According to DFT (PBEsol), CaPb9Co2 (space group P6/mmm) has a net spin moment of 0.11 μB/atom. According to DFT-LDA, MnTiO2Br2 (space group No. 25) has a net spin moment of 0.83 μB/atom. At the vdW-DF-C09 level, Ni5Pd3 (space group I4/mmm) shows a net spin moment of 0.57 μB/atom. According to DFT-LDA, TiPS3 (space group R-3) (-1% biaxial strain in the (0001) plane) has a net spin moment of 0.06 μB/atom. According to DFT (PBE), MgCr2Se4 (space group No. 227) (at 5 GPa) has a net spin moment of 0.86 μB/atom. According to r2SCAN meta-GGA, BaSr2Co2O6 (space group No. 139) has a net spin moment of 0.00 μB/atom. According to DFT (PBEsol), Sr2TiCrO6 (space group No. 123) has a net spin moment of 0.20 μB/atom. At the DFT (PBEsol) level, Cu2NiTe3 (space group No. 187) shows a net spin moment of 0.00 μB/atom.